Simulation summary

In2S2Se (space group No. 44) by HSE06 -> calculated band gap 1.2 eV
Sn3Si2Ge (space group No. 8) by LDA -> calculated band gap 0.4 eV